DFT results

RPBE//rev-vdW-DF2 run on Si2Cl6* → SiCl2SiCl3* + Cl* step on Si-terminated Mo3Si(110) at a PF3 precoverage of 3.0 nm⁻², 1.35 nm² of surface per periodic cell (remark: the layer rearranges into a higher form than its reference, and a lower one may exist; the reactant is unbound in this method, so this means little) finished: activation barrier from the adsorbed reactant = 1.72 eV
RPBE//rev-vdW-DF2 run on elementary step Al(CH3)2Cl* → Al(CH3)2* + Cl* on the Al/Ni-terminated NiAl(110) surface precovered by 1.2 iPr-dad nm⁻², 1.64 nm² cell, iPr-dad: 1,4-diisopropyl-1,4-diazabutadiene (remark: the saddle has no imaginary mode on a rigid slab; the reactant is unbound in this method, so this means little) finished: activation barrier from the adsorbed reactant = 0.19 eV